When ordered Mg0.25Cd0.75Te (Pm-3m) is calculated with DFT-r2SCAN, the DOS near EF (about ±0.2 eV) is 0.408 states/eV per atom.
When NbSn3S2Se6 (P3m1) is calculated with vdW-DF-cx, the theoretical Eg is 0.00 eV.
When Ta6Co5Cu (Immm) is calculated with DFT-PBEsol, the total magnetic moment per atom is 0.68 Bohr magnetons per atom.
When Ba2SrRuO6 (I4/m) is calculated with DFT-HSE06, the total magnetic moment per atom is 0.20 Bohr magnetons per atom.
We ran r²SCAN-L on WMn2Ge (P4/mmm) (+0.75% biaxial strain in the (001) plane) and found that its DOS near EF (about ±0.2 eV) is 0.383 states/eV per atom, its mean Fermi velocity ⟨vF⟩ is 3.648 10⁵ m/s, its total energy per atom referenced to zero strain is 1.901 meV per atom and its mean in-plane stress σ∥ (positive = tensile) is 3.458 GPa.
When WMoO5 (Pmma) is calculated with DFT-HSE06, the DOS near EF (about ±0.4 eV) is 0.345 states/eV per atom.
We ran DFT-HSE06 on HfMn2Zn3 (P4/mmm) (on the lattice of HfTi2Zn3) and found that its total magnetic moment per atom is 1.40 Bohr magnetons per atom.
When Ta2NbMo3 (R-3m) is calculated with PET-MAD-S 1.6 (machine-learned potential), the G_Hill is 52.42 GPa, the Young's modulus (Voigt–Reuss–Hill average) is 143.4 GPa, the C11 is 250.3 GPa, the C12 is 144.9 GPa, the C13 is 148.4 GPa and the C33 is 242.2 GPa.
When Al6BSb7 (R3m) is calculated with mBEEF (remark: doubtful: it includes the strain energy of another functional's geometry), the E_form is -0.11 eV atom⁻¹.
We ran DFT-r2SCAN on NiCr2SnO6 (R3) (+0.75% biaxial strain in the (11-20) plane) and found that its maximum site-projected spin moment is 2.909 Bohr magnetons, its total energy per atom referenced to zero strain is 1.090 meV per atom and its mean in-plane stress σ∥ (positive = tensile) is 2.542 GPa.
We ran TM on tetragonal TiRh (-3% uniaxial strain along [001]) (remark: doubtful: the average over energy may be far from the value at the Fermi level itself, and can even change the other way) and found that its DOS near EF (about ±0.2 eV) is 1.296 states/eV per atom.
When SrIr2Si2 (I4/mmm) (-3% uniaxial strain along [100]) is calculated with PET-OMAD-S (machine-learned potential), the average volume per atom is 17.3 Å3/atom.